First-principles data

- PtNi12Sb3 (P4/mmm): hybrid DFT (HSE06) E<sub>f</sub> -0.09 eV per atom
- tetragonal Ba<sub>2</sub>ZnIn<sub>3</sub>Ga<sub>4</sub> (P-4m2), V<sub>Ga</sub>[0] (site 3 of 3), supercell of 30 atoms: DFT-PBEsol density of electronic states g(E) within roughly 0.4 eV on either side of the Fermi level 0.378 states/eV per atom
- monoclinic Ti<sub>2</sub>NbCo<sub>3</sub> (C2/c), Mn<sub>Nb</sub>, 1/4 substitution: DFT-PBEsol density of electronic states g(E) within roughly 0.4 eV on either side of the Fermi level 0.803 states/eV per atom, spin polarization near E<sub>F</sub> 1.69 %, net spin magnetisation per cell 0.993 μ_B, largest on-site spin moment 0.623 μ_B
- monoclinic Cd<sub>2</sub>SnBr<sub>6</sub> (C2/m), Hg<sub>Cd</sub>, 1/8 substitution: DFT (LDA) (remark: doubtful: it includes the strain energy of another functional's geometry) energy of substitution 1.18 eV
- orthorhombic MnFe<sub>2</sub>Ni<sub>3</sub> (110) (Amm2), t<sub>film</sub> = 3.7 Å: hybrid DFT (HSE06) (remark: doubtful: it includes the strain energy of another functional's geometry) specific surface energy 1.81 J/m²
- tetragonal Sr<sub>2</sub>TcO<sub>4</sub> (001) (I4/mmm), t<sub>film</sub> = 12.8 Å: DFT-PBEsol vacuum work function 2.05 eV
- HfZr2C3 (I4/mmm), O substituting for C (next to 4 Hf and 2 Zr), 1 in 15: DFT (r2SCAN) a-axis length 3.312 Å, lattice constant c 14.05 Å, ⟨d⟩ from the doped site to its 6 NNs 2.395 Å, atomic volume change ΔΩ/Ω<sub>0</sub> -0.289 %
- hexagonal CaPtP (11-20) (P6<sub>3</sub>/mmc), t<sub>film</sub> = 6.0 Å: hybrid DFT (HSE06) calculated E<sub>gap</sub> 0.00 eV
- cubic BaZrO<sub>3</sub>, Cr<sub>Zr</sub>, 1/8 substitution: r2SCAN-L (remark: doubtful: it includes the strain energy of another functional's geometry) energy of substitution 5.52 eV
- B4TeSe3S4 (P1): r2SCAN+D3(BJ) (remark: doubtful: the cell and its end members may not have kept one structure) formation energy referenced to the P-1 phases of BSeS and BTeS 2.257 meV per atom
- rhombohedral MgRh<sub>2</sub>Bi<sub>4</sub> (R-3m): DFT-PBEsol volume per atom 24.0 Å³ per atom
- tetragonal YMnCrSi<sub>2</sub> (I-4m2), C<sub>i</sub>[0], supercell of 25 atoms: DFT-PBEsol density of electronic states g(E) within roughly 0.4 eV on either side of the Fermi level 0.800 states/eV per atom, spin polarization near E<sub>F</sub> 4.26 %, net spin magnetisation per cell 4.606 μ_B, largest on-site spin moment 2.011 μ_B